First-principles data

Q: What does HSE06 ΔSCF on r²SCAN+rVV10 geometries give for a C atom (in C6H18N3Zr; bonded to 3 H and N; C-N 1.45 Å) of reacted ZrCp(NMe2)3 (split into C6H18N3Zr (on Al and O) and C5H5 (on Al)) on bare α-Al2O3(0001) (coverage 0.73 per nm²) (remark: its lab check passed, but had no case like this; other products may be lower)?
A: The core-level C 1s binding energy (from the vacuum level of the adsorbate-free surface, calibrated to one measured line) is 290.04 eV.

Task: estimate the ωB97M-V//r²SCAN+rVV10 result for the reaction ZnI* + F* + HI(g) → ZnI2* + HF(g) at a top Zn atom (originally bonded to 5 F) on ZnF2(110) (1.65 nm² cell) (remark: not checked against measurements; a state may be metastable).
Answer: reaction energy of the ligand's uptake -0.20 eV

Task: estimate the PBEsol on r²SCAN+rVV10 geometries result for tetragonal-phase (P4mm) BaTiO3(001) with SrO-terminated SrRuO3(001) top and bottom contacts shorted together (17 cation planes thick, ending in TiO2, cubic perovskite SrRuO3 strained to fit the film, abrupt single-domain model, with Hf in place of all the outermost cations at its top interface) (remark: not checked against measurements).
Answer: energy difference between the polarities (polarized up minus down) 0.03 J/m²

Q: What does PBE0-D3(BJ)//ωB97X-D3(BJ) give for the gas-phase dissociative ionization e⁻ + WPhF5 → WPhF4 + F⁺ + 2 e⁻ (remark: not checked against measurements)?
A: The thermochemical threshold energy at 0 K is 21.44 eV.

Q: What does optB88-vdW//rev-vdW-DF2 give for SiHI2_ad → SiHI_ad + I_ad on δ-Ni2Si (100) (Ni-terminated, axes b < a < c) (remark: not checked against measurements)?
A: The reaction energy (each species adsorbed separately) is -0.50 eV.

Task: estimate the transition-state theory on optB88-vdW//r²SCAN+rVV10 result for butylphosphonic acid adsorbed on hydroxylated m-ZrO2(-111) with 4.5 bridging OH/nm² (1.33 nm² cell) (remark: not checked against measurements; includes a rearrangement of the surface).
Answer: Arrhenius activation energy of molecular desorption (250 °C) 2.42 eV, log10 of the rate constant of molecular desorption in s⁻¹ (150 °C) -8.4, log10 of the rate constant of molecular desorption in s⁻¹ (250 °C) -2.9, log10 of the rate constant of molecular desorption in s⁻¹ (350 °C) 0.9 and log10 of the rate constant of molecular desorption in s⁻¹ (450 °C) 3.5

Task: estimate the RPBE result for a single Cl adatom on Cu(111) (remark: the same calculation in r2SCAN+rVV10 missed its lab check on barriers).
Answer: hopping diffusion barrier in the easiest direction 0.053 eV

Task: estimate the r²SCAN result for an In atom (with a share of the trapped electrons; neighbours O at 2.07, 2.21, 2.21, 2.38 and 2.42 Å; nearest metal Ga at 2.86 Å; 1.81 Å from the defect) at an O vacancy holding one H (charge -1; as H on metal; the missing O was bonded to 4 In; nearest metals Ga at 1.7 Å, In at 1.7 Å, In at 1.8 Å, In at 3.2 Å and Zn at 3.6 Å) in amorphous multicomponent oxide with In, Ga and Zn cations in a mole ratio of 4:1:1 (remark: such values missed their lab check, which had only other elements; a learned potential made the glass; it may ionize in a larger cell; metals trap two of the electrons, and in HSE06 such forms are almost never as stable as charge +1; the sign means little, as η is near 1).
Answer: quadrupole coupling C_Q of ¹¹⁵In -129 MHz and field-gradient asymmetry η 0.99

Task: estimate the B2GP-PLYP-D3(BJ)//ωB97X-D3(BJ) result for the reaction AlCl(NH2)(g) + e⁻ → Al(NH2)(g) + Cl⁻(g) (remark: not checked against measurements).
Answer: thermochemical threshold energy at 0 K -0.19 eV

Q: What does r²SCAN give for substitutional F on the O site in amorphous In-Zn-O (In:Zn = 2:1) (at an O site originally bonded to In at 2.04 Å, In at 2.05 Å, In at 2.11 Å) (remark: a learned potential made the glass; not checked against measurements; one site in one model)?
A: The reaction energy of filling the O vacancy (negative if favourable) (from ½F2, charge 0 when empty and +1 when filled, Fermi level at the conduction band minimum) is -4.46 eV and the reaction energy of filling the O vacancy (negative if favourable) (from ½F2, charge +2 when empty and +1 when filled, Fermi level at the conduction band minimum) is -3.91 eV.

Task: estimate the r²SCAN molecular dynamics result for the recoil ejection of HfF from the surface of fluorinated monoclinic HfO2(001), with 7.6 bridging F per nm² (kick along the outward normal to the group HfF as a whole with ligands that it shared with its neighbours, which has 4 Hf-O, 1 Hf-F and 1 F-Hf bonds to the surface and whose Hf lies 1.13 Å below the highest atom, 1.06 nm² cell at 0 K, one trajectory after a recoil of 14.26 eV) (remark: may be off, as the trajectory didn't conserve energy well).
Answer: rise of the HfF (at 15.18 fs) 0.550 Å, rise of the HfF (at 31.57 fs) 1.07 Å, rise of the HfF (at 49.51 fs) 1.57 Å, rise of the HfF (at 69.26 fs) 2.03 Å, rise of the HfF (at 98.45 fs) 2.52 Å and rise of the HfF (at 137.65 fs) 3.03 Å

Task: estimate the HISS result for an O vacancy holding two H in amorphous In-Ga-Zn oxide (In:Ga:Zn = 1:3:2) (remark: a learned potential made the glass; not checked against measurements).
Answer: standard deviation over sites of the reaction energy per H of filling the vacancy from H2 gas (charge 0 when empty and 0 when filled, Fermi level at the conduction band minimum) 0.09 eV and standard deviation over sites of the reaction energy per H of filling the vacancy from H2 gas (charge +2 when empty and 0 when filled, Fermi level at the conduction band minimum) 0.33 eV

Q: What does HSE give for a V_W substitution paired with a neighbouring Se vacancy in unsupported monolayer 2H-WSe2 (remark: such sites, shapes and spins missed their lab check)?
A: The net spin moment (charge +1) is 2 μB, the distance from the V atom to its nearest neighbour, Se (charge +1) is 2.44 Å, the Bader charge of the V atom (charge +1) is 1.25 e, the net spin moment (charge 0) is 1 μB, the distance from the V atom to its nearest neighbour, Se (charge 0) is 2.44 Å and the Bader charge of the V atom (charge 0) is 1.25 e.

Task: estimate the r²SCAN+rVV10 result for Co single atom on pristine 1T-phase PtS2 monolayer, free-standing (at its deepest site).
Answer: net spin moment 3 μB

Task: estimate the r²SCAN + T-matrix and Boltzmann transport result for interstitial F in zinc-blende GeSi (space group F-43m) (ordered model, charge -1, no free-carrier scattering) (remark: this method missed its lab check on dopants that give free carriers; the real, disordered material conducts heat much less well).
Answer: lattice thermal conductivity at 300 K (1e17 defects/cm³) 128 W/(m K), lattice thermal conductivity at 300 K (1e18 defects/cm³) 127 W/(m K), lattice thermal conductivity at 300 K (1e19 defects/cm³) 121 W/(m K), lattice thermal conductivity at 300 K (1e20 defects/cm³) 87.1 W/(m K) and lattice thermal conductivity at 300 K (1e21 defects/cm³) 38.4 W/(m K)

Task: estimate the r²SCAN result for a Zn atom (bonded to 5 O; 3.95 Å from the defect) at interstitial H (charge -1; as H on metal; nearest metals Ga at 1.6 Å, In at 2.5 Å, Zn at 3.3 Å, Zn at 3.3 Å and In at 3.3 Å) in amorphous In-Ga-Zn oxide (In:Ga:Zn = 2:2:1) (remark: not checked against measurements; a learned potential made the glass; usually not the lowest form at this charge; without the cell's charged background, about 0.2 eV higher per unit of positive charge; with the core hole its sign may differ).
Answer: initial-state Zn 1s binding-energy shift (relative to its element's mean in the defect-free film) -0.19 eV and initial-state Zn 1s binding-energy shift (relative to the same atom without the defect) -0.12 eV

Task: estimate the LAK with a full core hole on r²SCAN geometries result for an O atom (neighbours Ga at 1.84 Å (which has 4 O), Zn at 1.98 Å (4 O), In at 2.11 Å (5 O); 3.14 Å from the defect) at an O vacancy (charge +2; the missing O was bonded to 2 In and 1 Ga; nearest metals In at 2.2 Å, Ga at 2.3 Å, Zn at 2.8 Å and In at 3.3 Å) in low-density a-InGaZnO4 (ρ = 4.75 g/cm³) (remark: such values missed their lab check; a learned potential made the glass; includes a lasting rearrangement of the glass).
Answer: shift of the onset of the O K-edge absorption (relative to the same atom without the defect) 0.06 eV and shift of the centroid of the O K-edge absorption (relative to the same atom without the defect) -0.37 eV

Q: What does r²SCAN on r²SCAN+rVV10 geometries give for the adsorbed product of the step N2H4 → NH2* + NH2* (N2H4 dissociates at its N-N bond) on clean (110) surface of molybdenum (coverage 0.89 per nm²) (remark: the product may have lower forms)?
A: The work function with the adsorbate is 4.04 eV.

Task: estimate the r²SCAN-D4//ωB97X-D3(BJ) result for the gas-phase dissociative electron attachment e⁻ + InMe(acac) → In(acac) + CH3⁻ (acac: acetylacetonato) (remark: not checked against measurements).
Answer: thermochemical threshold energy at 0 K 0.83 eV

Q: What does PBEsol on rescaled r²SCAN geometries give for VC (space group Fm-3m) (remark: run without spin, though r2SCAN would give the crystal moments)?
A: The energy of formation is -0.5 eV/atom.
In experiments on VC (Fm-3m), the formation enthalpy is -101 kJ/mol (298 K).

Q: What does rev-vdW-DF2//r²SCAN+rVV10 give for the reaction Sn(hfac)2* + F* + Hhfac(g) → Sn(hfac)3* + HF(g) at a top Sn atom (originally bonded to 6 F) on SnF4(001) (1.65 nm² cell) (remark: not checked against measurements; a state may be metastable; crowded by its periodic images)?
A: The reaction energy of the ligand's uptake is 1.09 eV.

Task: estimate the PBEsol on HSE06 geometries result for N(O) in Si2N2O (space group Cmc2_1) (charge +1, spin 1, about Cs symmetry, nucleus: N with 2 Si at 1.77 Å, part of the defect and with the most spin) (remark: HSE06, which gave the structure, may spread the hole too far).
Answer: isotropic ¹⁴N hyperfine coupling a 14.4 MHz, axial ¹⁴N hyperfine coupling b (A∥ = a + 2b) -15.2 MHz, quadrupole coupling eQVzz/h of ¹⁴N -2.55 MHz and net spin on the atom (in its Voronoi cell) 1.251 electrons

Task: estimate the r²SCAN + Landauer transport result for the C interstitial solute at the 64° (8 -9 1 12)/(3 2 -5 -18) asymmetric GB in hcp-Ru (site ranked 44 of 106 from the most stable by a learned potential, 0.8 solute atoms per nm²) (remark: this method missed its lab check on pure metals' clean boundaries).
Answer: specific resistance added to the clean boundary's 0.035 fΩ m², specific resistance 0.727 fΩ m², mean electron reflection probability (incident from the (8 -9 1 12) grain) 54.8 %, mean electron reflection probability (incident from the (3 2 -5 -18) grain) 56.6 % and Landauer conductance per area 0.7656 ×10¹⁵ S/m²

Task: estimate the PBEsol ΔSCF on HSE06 geometries result for a C atom (bonded to 1 C at 1.29 Å and 3 Si at 1.95 to 2.04 Å; bonded to the added C; 3.4 Å into the 4H-SiC from the interface at the C face (000-1) of 4H-SiC) at interstitial C (charge +2; 2.3 Å into the 4H-SiC from the interface at the C face (000-1) of 4H-SiC) in a stack of SiO2/4H-SiC (polar faces) (remark: atoms' shifts narrowly missed their lab check; one small model of the interface; a final state kept from drawing electrons into an empty level).
Answer: core-level C 1s binding-energy shift (relative to the same atom without the defect) 2.67 eV, initial-state part of the C 1s shift (relative to the same atom without the defect) 2.75 eV and final-state (screening) part of the C 1s shift (relative to the same atom without the defect) -0.08 eV

Q: What does r²SCAN+rVV10//rev-vdW-DF2 give for the reaction Al(CH3CH(CH2)CH3)3F* → Al(CH3CH(CH2)CH3)2F* + CH3CH(CH2)CH3* on Al/Rh-terminated RhAl(110) (remark: this method puts whole depositions too far uphill)?
A: The reaction energy (each species adsorbed separately) is -0.64 eV.

Task: estimate the LDA on rescaled PBEsol geometries result for the (3 -1 1) surface plane of TiN (space group Fm-3m) (unreconstructed, vicinal to (100), lowest-energy edge termination in PBEsol at midway chemical potentials, whose least coordinated atom is N with 3 neighbours, with 0.5 more N atoms per period than the crystal and its terraces would have) (remark: not checked against measurements).
Answer: surface energy (chemical potentials midway between the pure elements' limits) 2.9 J/m2

Q: What does rev-vdW-DF2 give for OSiO adsorbed on Si-terminated Mo3Si(110)?
A: The shortest bond from adsorbate O to surface Si is 1.72 Å, the shortest bond from adsorbate Si to surface Mo is 2.47 Å, the shortest bond from adsorbate Si to surface Si is 2.51 Å and the longest O-Si bond length within the adsorbate is 1.67 Å.

Task: estimate the r²SCAN+rVV10//rev-vdW-DF2 result for Ti(C5H5)Cl3(ad) + AlI2(ad) → Ti(C5H5)Cl2(ad) + AlClI2(ad) on γ-TiAl(110) (Al-terminated) (remark: this method puts whole depositions too far uphill; the energy of spin polarization is rev-vdW-DF2's; the slab's lower magnetic state isn't used).
Answer: reaction energy (each species adsorbed separately) -1.03 eV

Task: estimate the optB88-vdW//rev-vdW-DF2 result for the dissociation of adsorbed H2O to adsorbed OH and H on Sc/Si-terminated ScSi(010) (unit cell with c < a < b) (remark: not checked against measurements).
Answer: reaction energy (each species adsorbed separately) -1.47 eV

Q: What does PBE0-D3(BJ)/SMD//B3LYP-D4 give for aqueous-phase Si–O bond scission in the SiO2 cluster model Si(OH)3-OSiH3 by HF in the presence of acetic acid (3 further explicit waters, etchant at 1 mol/L, its parts already together, associative path) (remark: this method missed its lab check)?
A: The Gibbs energy barrier at 25 °C (largest rise from the reactants or any minimum reached first) is 47.1 kJ/mol and the log10 of the Eyring rate per bond in s⁻¹ (25 °C, 1 mol/L of preassociated etchant) is 4.5.

Q: What does RPBE give for Si substituting for Ru at the Σ3 (111)[1-10] symmetric tilt grain boundary in CsCl-type RuAl (one solute atom per 0.62 nm²) (remark: not checked against measurements)?
A: The segregation energy from a substitutional site in bulk RuAl (negative if bound) (most stable site) is -1.32 eV.

Q: What does LAK on r²SCAN geometries give for an H atom (neighbours In at 1.88 Å (which has 5 O), In at 2.00 Å (5 O), In at 2.25 Å (5 O); nearest O at 2.64 and 2.73 Å) at an O vacancy holding two H (charge +2; as one H on metal and a hydroxyl; the missing O was bonded to 3 In; nearest metals In at 1.8 Å, In at 2.2 Å, In at 2.3 Å, In at 3.7 Å and In at 3.7 Å) in amorphous InGaO_x (In/Ga = 3/1) (remark: such values missed their lab check, which had only other elements; a learned potential made the glass; the sign means little, as η is near 1)?
A: The quadrupole coupling C_Q of ²H is 0.043 MHz and the field-gradient asymmetry η is 0.89.